r2SCAN+rVV10 gives Fm-3m Au(110) on I4/mmm Sm2O2Te(102), fit 3 a shortest interatomic distance across the interface of 2.30 Å and an interface dipole of 1.92 eV.
r2SCAN+rVV10 predicts that fcc Au (111)/rhombohedral NaHoS2 (0001) has a shortest interatomic distance across the interface of 2.91 Å and an interface dipole of 1.94 eV.
HSE06 + spin-orbit coupling gives the junction between ZnxCd1−xSe (x = 0.3125) and Hg0.125Zn0.375Mg0.5Se, pseudomorphic on InP(001) a CBM of Hg0.125Zn0.375Mg0.5Se relative to Zn0.3125Cd0.6875Se of 0.475 eV, a VBM of Zn0.3125Cd0.6875Se relative to Hg0.125Zn0.375Mg0.5Se of 0.272 eV, a calculated energy gap of Zn0.3125Cd0.6875Se of 1.56 eV and a calculated energy gap of Hg0.125Zn0.375Mg0.5Se of 2.30 eV.
r2SCAN+rVV10 gives hexagonal Ta5N6 (0001)/trigonal La2O3 (0001) a shortest interatomic distance across the interface of 1.93 Å and an interface dipole of 1.81 eV.
r2SCAN+rVV10 with HSE06 band edges gives a trigonal Pr2O3 (0001)/cubic BP (111)B junction (remark: 4f levels left out) a VBM of Pr2O3 relative to BP of -2.65 eV and a CBM of Pr2O3 relative to BP of 0.593 eV.
r2SCAN with HSE06 band edges gives TiSi/Cd2SeTe (001) (remark: this method failed a lab check: a barrier's change between two contacts on one III–V crystal; this method failed a lab check: a barrier's change between two nitrides or other such compounds on Si or Ge) an electron Schottky barrier of -0.200 eV and a hole Schottky barrier of 1.30 eV.
r2SCAN+rVV10 gives beta-K2SO4-type Cs2SeO4 (Pnma) a density of 4.60 g/cm³, an energy relative to competing phases of -183 meV/atom and an E_coh of 3.86 eV/atom. In the lab, it shows a density of 4.4528 g/cm³ (293 K).
r2SCAN+rVV10 predicts that fcc Pt (100)/tetragonal MgSiAs2 (001) (remark: this method failed a lab check: work of separation) has a work of separation of 3.85 J m⁻².
r2SCAN+rVV10 predicts that fcc Pb (111)/enargite Cu3AsS4 (010) has a shortest interatomic distance across the interface of 2.71 Å and an interface dipole of -1.27 eV.
dielectric-dependent PBE0 gives a-P0.7In0.3O2.2/GaN (remark: a learned potential made the glass) a calculated E_g,ins of 7.38 eV.
r2SCAN+rVV10 predicts that SbI3 on TiNBr has a binding energy E_b of 9.59 meV Å⁻², a vertical distance between the layers of 3.64 Å and an interface dipole of -0.00556 eV.
r2SCAN+rVV10 predicts that P63/mmc WSe2(0001) on R-3m BaSiF6(11-20) has a work of separation of 0.268 J m⁻², a shortest interatomic distance across the interface of 3.05 Å and an interface dipole of 0.0613 eV.
r2SCAN+rVV10 with HSE06 band edges gives a PtSe2/Bi2Se3 van der Waals heterostructure a CBM of PtSe2 relative to Bi2Se3 of 1.26 eV.
r2SCAN+rVV10 with HSE06 band edges predicts that P-3m1 Er2O2Se(01-11) on P-3m1 AgScSe2(10-14) (remark: 4f levels left out) has a VBM of Er2O2Se relative to AgScSe2 of -0.536 eV and a CBM of Er2O2Se relative to AgScSe2 of 1.09 eV.
r2SCAN+rVV10 with HSE06 band edges gives a zircon-type ZrSiO4 (100)/tetragonal MgF2 (110) junction a VBM of ZrSiO4 relative to MgF2 of 1.51 eV and a CBM of ZrSiO4 relative to MgF2 of -1.63 eV.
r2SCAN+rVV10 gives tetragonal WSi2 (101)/monoclinic As2Se3 (010) a shortest interatomic distance across the interface of 2.24 Å and an interface dipole of 0.505 eV.